Calculations on conduction electrons in CuSbF6 (Fm-3m, #225) with r2SCAN with spin–orbit coupling (remark: The undoped crystal's own electrons and holes change the coefficient by 10 μV/K or more up to 10²⁰ per cm³ at 300 K, up to 10²⁰ at 600 K and up to 10²⁰ at 900 K, and the second set's often at heavier doping and lower temperature too. Those values hang on the overlap, and on giving electrons and holes the same relaxation time. r2SCAN can close a real gap. HSE06 gives these bands a gap of 0.42 eV) yield a largest ratio of power factor to scattering time at room temperature of 2.7 ×10¹⁰ W/(m K² s), a largest ratio of power factor to scattering time at 600 K of 6.1 ×10¹⁰ W/(m K² s) and a largest ratio of power factor to scattering time at 900 K of 10 ×10¹⁰ W/(m K² s). With HSE06 with spin–orbit coupling, we obtain for conduction electrons in In2GeS4 (Pnma, #62) a largest ratio of power factor to scattering time at room temperature of 2.3 ×10¹⁰ W/(m K² s), a largest ratio of power factor to scattering time at 600 K of 7.1 ×10¹⁰ W/(m K² s) and a largest ratio of power factor to scattering time at 900 K of 16 ×10¹⁰ W/(m K² s). Calculations on electrons in SrSe2O5 (P-1) with HSE06 with spin–orbit coupling yield a largest ratio of power factor to scattering time at room temperature of 6.4 ×10¹⁰ W/(m K² s), a largest ratio of power factor to scattering time at 600 K of 8.0 ×10¹⁰ W/(m K² s) and a largest ratio of power factor to scattering time at 900 K of 8.4 ×10¹⁰ W/(m K² s). With HSE06 with spin–orbit coupling, we obtain for conduction electrons in Mg3HgO4 (Cmmm, #65) a largest ratio of power factor to scattering time at room temperature of 2.1 ×10¹⁰ W/(m K² s), a largest ratio of power factor to scattering time at 600 K of 5.9 ×10¹⁰ W/(m K² s) and a largest ratio of power factor to scattering time at 900 K of 11 ×10¹⁰ W/(m K² s).